Simulation summary

According to r2SCAN+rVV10, a pseudomorphic Os film on Ti(0001) (remark: this method missed its lab check on wetting; the slab's magnetism may be an artefact) has an energy per atom to add ML 3, referenced to strain-free bulk metal of 0.20 eV.
At the rev-vdW-DF2 level, a pseudomorphic Zn film on Au(110) (remark: the same calculation in r2SCAN+rVV10 missed its lab check on wetting; two layers have merged into one denser, buckled layer) shows an energy per atom to add ML 3, referenced to strain-free bulk metal of -0.19 eV and an energy to add 2 monolayers together from the unstrained bulk metal, per cell with one atom in each of -0.38 eV.
According to GGA-PBEsol, a pseudomorphic Pb film on Nb(100) (remark: the same calculation in r2SCAN+rVV10 missed its lab check on wetting; a layer relaxed to another structure in this method) has an energy per atom to add ML 3, referenced to strain-free bulk metal of 0.06 eV.
According to GGA-PBEsol, pseudomorphic Os on Al(110) (remark: the same calculation in r2SCAN+rVV10 missed its lab check on wetting; the first layer mixes with or tears the substrate; a form with a torn or sheared substrate is lower) has an energy per atom to add ML 3, referenced to strain-free bulk metal of 0.48 eV and an energy to add 2 monolayers together from the unstrained bulk metal, per cell with one atom in each of 1.51 eV.
At the RPBE level, pseudomorphic Pt on bare ZrN(100) (remark: the same calculation in r2SCAN+rVV10 missed its lab check on wetting) shows an energy per atom to add ML 3, referenced to strain-free bulk metal of 0.08 eV.
According to RPBE, a pseudomorphic V film on Cu(110) (remark: the same calculation in r2SCAN+rVV10 missed its lab check on wetting; a layer relaxed to another structure in this method) has an energy per atom to add ML 3, referenced to strain-free bulk metal of 0.14 eV.
According to RPBE, a pseudomorphic Ni film on Al(110) (remark: the same calculation in r2SCAN+rVV10 missed its lab check on wetting; two layers have merged into one denser, buckled layer; includes a change of the substrate itself; a form with a torn or sheared substrate is lower) has an energy per atom to add ML 3, referenced to strain-free bulk metal of -0.27 eV and an energy to add 3 monolayers together from the unstrained bulk metal, per cell with one atom in each of -0.23 eV.
According to r2SCAN+rVV10, a pseudomorphic Co film on Pd(111) (remark: this method missed its lab check on wetting; the slab's magnetism may be an artefact; the reference is hcp Co, though this method puts fcc lower) has an energy per atom to add ML 3, referenced to strain-free bulk metal of 0.23 eV.
According to rev-vdW-DF2, a pseudomorphic Mg overlayer on clean cubic TaN(100) (remark: the same calculation in r2SCAN+rVV10 missed its lab check on wetting; a soft, vacancy-free slab, unlike the real crystal; the slab's layers can slide, which moves energies by 0.2 eV) has an energy per atom to add ML 3, referenced to strain-free bulk metal of 0.01 eV.
According to GGA-PBEsol, a pseudomorphic Os film on Cu(110) (remark: the same calculation in r2SCAN+rVV10 missed its lab check on wetting) has an energy per atom to add ML 3, referenced to strain-free bulk metal of 0.93 eV.
At the GGA-PBEsol level, a pseudomorphic Ni film on Rh(110) (remark: the same calculation in r2SCAN+rVV10 missed its lab check on wetting; two layers have merged into one denser, buckled layer) shows an energy per atom to add ML 3, referenced to strain-free bulk metal of 0.02 eV.
According to GGA-PBEsol, a pseudomorphic Pt overlayer on clean cubic TaN(100) (remark: the same calculation in r2SCAN+rVV10 missed its lab check on wetting; a soft, vacancy-free slab, unlike the real crystal; the slab's layers can slide, which moves energies by 0.2 eV) has an energy per atom to add ML 3, referenced to strain-free bulk metal of -0.05 eV.